Computed values

| formula | symmetry | method | electronic DOS in a window of about ±0.2 eV centered on the Fermi energy [states/eV per atom] |
|---|---|---|---|
| RuPdNi2Ge4 | Pm | SCAN | 0.314 |